First-principles data

r2SCAN meta-GGA predicts that orthorhombic ScTi2N2 (Immm, #71) has a plasma energy in r2SCAN of 3.98 eV, a resistivity at 300 K of a square wire 8 nm wide in r2SCAN of 35.7 μΩ cm, a phonon-limited resistivity at 77 K by Ziman's formula in r2SCAN of 1.37 μΩ cm, a rise of the phonon-limited resistivity with temperature at 300 K in r2SCAN of 0.473 % per K, a Drude lifetime of the electrons at 300 K in r2SCAN of 11.6 fs and a ratio of the highest to the lowest resistivity by direction of 1.35.

phonons alone in r²SCAN, at 300 K gives rhombohedral Li2Be3Si (R-3m, #166) a mean free path of electrons at 300 K in r2SCAN of 19.5 nm.

r²SCAN+rVV10 predicts that tetragonal LiSrP (P4/nmm, #129) has a net magnetic moment of 0.00 μB/atom.

r2SCAN meta-GGA predicts that trigonal K2Lu3Zn6Ge4 (P-3m1, #164) has a ratio of the middle to the lowest plasma frequency of 12.2.

r²SCAN+rVV10 gives HgZnBO3 (Cm) a calculated band gap of 2.80 eV.

r²SCAN+rVV10 gives Li2CuVS4 (P-42m) a formation energy of -1.05 eV/atom.

r²SCAN+rVV10 predicts that orthorhombic potassium thioantimonate (Fmm2, #42) has a formation energy of -1.07 eV/atom.

r²SCAN+rVV10 gives tetragonal tellurium dioxide (I4_1/a, #88) a calculated band gap of 2.62 eV. When TeO2 (amorphous) is measured, the optical gap is 3.79 eV (bulk glass).

HSE06 hybrid DFT gives hexagonal BaThN2 (P6_3/mmc, #194) a calculated band gap of 1.24 eV.

r2SCAN meta-GGA predicts that tetragonal TbNiPdP2 (I-4m2, #119) (remark: 4f levels left out) has a calculated band gap of 0.00 eV.

the Bethe-Salpeter equation (on r²SCAN's bands) gives vacancy-ordered double perovskite cesium titanium(IV) bromide (gap: G0W0) a binding energy of the lowest singlet exciton by the Bethe-Salpeter equation of 1.359 eV, a separation of the first bright exciton from the lowest singlet of 375 meV, a total oscillator strength of the first bright exciton of 0.79 per nm³, a best-polarised oscillator strength of the first bright exciton of 0.8 per nm³ and a height of the lowest singlet exciton above the lowest triplet of 150.3 meV.

isotropic Eliashberg theory in r²SCAN predicts that D022-TiGa3 has a superconducting temperature by isotropic Eliashberg theory in r2SCAN of 0.0 K.

r²SCAN+rVV10 gives Hg2Br (C2/m) a density of 8.46 g/cm³, an energy above competing phases of 61 meV/atom and a cohesive energy of 1.26 eV/atom.

r²SCAN+rVV10 gives enargite-type copper thiophosphate a hole mass in the heaviest direction of 1.36 mₑ, a holes' distance to the next band at their edge of 0.43 eV, an electrons' least distance to the next band, among the states near their edge of 0.00 eV, a holes' least distance to the next band, among the states near their edge of 0.01 eV and a mean mass of the heavier carrier of 1.02 mₑ.

r2SCAN meta-GGA predicts that tetragonal Lu2Rh (I4/mmm, #139) has a density of 10.91 g/cm³, an energy above competing phases of 100 meV/atom, a cohesive energy of 5.33 eV/atom and a states at Fermi level of 0.89 per eV per atom.

r²SCAN, of the electrons alone, at long wavelengths gives Rb3LuGe3O9 (P1) a refractive index of 1.684 and a birefringence of 0.021.

r2SCAN meta-GGA gives orthorhombic YPaAl2C3 (Pmn2_1, #31) a density of 6.74 g/cm³, a cohesive energy of 6.25 eV/atom and a states at Fermi level of 0.044 per eV per atom.

r²SCAN+rVV10 predicts that orthorhombic SrMgSi (Pnma, #62) has a formation energy of -0.48 eV/atom.

an independent-particle absorption spectrum (r²SCAN, shifted to HSE06's gap) gives K2Sn2Ge2O7 (P-3m1) a birefringence at 589 nm of 0.144, a refractive index at 589 nm of 1.97 and a calculated height of the onset of absorption above the band gap of 0.75 eV.

r2SCAN meta-GGA gives rhombohedral Cs4MgI6 (R-3c, #167) a calculated least direct gap of 4.00 eV.

r2SCAN meta-GGA predicts that tetragonal Ti2WGe2 (P4/mbm, #127) has a formation energy of -0.51 eV/atom.

a learned potential, quasi-harmonic to first order, on a structure that the potential relaxed and DFT didn't predicts that SrPd5P3 (Cmcm) has a thermal expansion along c at 300 K by a learned potential of 7.3 10⁻⁶/K.

rev-vdW-DF2 gives NbOCl2 (C2) a calculated band gap of 0.78 eV.

r2SCAN meta-GGA predicts that SrZrO3 (Pnma) has a formation energy of -3.59 eV/atom. In the lab, it shows a formation enthalpy of -1767.3 kJ/mol, or -3.6634 eV/atom (298 K).